Simulation summary

r²SCAN predicts that La4Zn3 in R-3, no. 148 has a DOS near E_F (about ±0.4 eV) of 1.064 states/eV per atom, a polycrystalline shear modulus in the Voigt-Reuss-Hill approximation of 14.16 GPa, an E_VRH of 38.31 GPa, a stiffness matrix element C11 of 66.78 GPa, a stiffness matrix element C12 of 32.64 GPa and a stiffness matrix element C13 of 30.01 GPa.
r²SCAN predicts that MgAgZn2Se4 in Ama2, no. 40 has a DOS near E_F (about ±0.4 eV) of 0.390 states/eV per atom, a polycrystalline shear modulus in the Voigt-Reuss-Hill approximation of 14.56 GPa, an E_VRH of 40.27 GPa, a Poisson's ratio from the Hill-averaged bulk and shear moduli of 0.383, a longitudinal wave speed c_L in a polycrystal of 3.946 km s⁻¹ and an isotropic aggregate V_S of 1.721 km s⁻¹.
r²SCAN gives Mg2Mo4NiRh5 in I4/mmm, no. 139 (-1% biaxial strain in the (001) plane) a DOS near E_F (about ±0.4 eV) of 0.625 states/eV per atom and an average of the two in-plane principal stresses (tension taken as positive) of -3.696 GPa.
PBEsol predicts that LaSb2 in P4/nmm, no. 129 has a DOS near E_F (about ±0.4 eV) of 0.712 states/eV per atom.
r²SCAN gives Y4In2O in P21/m (-1% biaxial strain in the (001) plane) a DOS near E_F (about ±0.4 eV) of 0.538 states/eV per atom, a strain energy of 1.571 meV per atom and an average of the two in-plane principal stresses (tension taken as positive) of -0.923 GPa.
HSE06 predicts that MnAu2Al in Pmmm, no. 47 (on the lattice of MnAu2Ga) has a DOS near E_F (about ±0.4 eV) of 0.286 states/eV per atom and a maximum local spin moment of 4.370 μB.
r²SCAN gives Fe14CoCd in Cmmm, no. 65 (+2.4% biaxial strain in the (001) plane, other dimensions held) a DOS near E_F (about ±0.4 eV) of 0.666 states/eV per atom, a spin polarization around the Fermi energy of -60.20 %, a maximum local spin moment of 2.846 μB and an average of the two in-plane principal stresses (tension taken as positive) of 8.356 GPa.
N12 gives Ag2CuInS4 in Ama2 a DOS near E_F (about ±0.4 eV) of 0.676 states/eV per atom.
LDA predicts that Sc4SiGe3 in P-1, no. 2 (P-1 order with 50% unlike pairs) has a DOS near E_F (about ±0.4 eV) of 0.537 states/eV per atom.
r²SCAN gives TaNb5Mo6 in Immm, no. 71 (-1.5% biaxial strain in the (100) plane) a DOS near E_F (about ±0.4 eV) of 0.658 states/eV per atom, a strain energy of 7.796 meV per atom and an average of the two in-plane principal stresses (tension taken as positive) of -4.913 GPa.
r²SCAN predicts that NiCu4 in P42/m has a DOS near E_F (about ±0.4 eV) of 0.468 states/eV per atom.
rVV10 gives MoReS2Te2 in Cm, no. 8 (+1.2% shear strain between [001] and [010]) a DOS near E_F (about ±0.4 eV) of 0.304 states/eV per atom, a strain energy of 0.563 meV per atom and a shear component of the stress tensor of 0.670 GPa.
rev-vdW-DF2 predicts that Nb3SnS5Se3 in P3m1, no. 156 (at 0.5 GPa) has a DOS near E_F (about ±0.4 eV) of 0.508 states/eV per atom.
vdW-DF predicts that RuIr3O8 in Immm, no. 71 (-2% biaxial strain in the (100) plane) has a DOS near E_F (about ±0.4 eV) of 0.493 states/eV per atom, a strain energy of 12.34 meV per atom and an average of the two in-plane principal stresses (tension taken as positive) of -9.191 GPa.
r²SCAN gives Co3CuSe4S4 in C2/m, no. 12 (+1.5% shear strain between [010] and [100]) a DOS near E_F (about ±0.4 eV) of 0.478 states/eV per atom, a strain energy of 0.330 meV per atom and a shear component of the stress tensor of 0.413 GPa.
PBEsol gives CaAuAl in Pnma a DOS near E_F (about ±0.4 eV) of 0.453 states/eV per atom.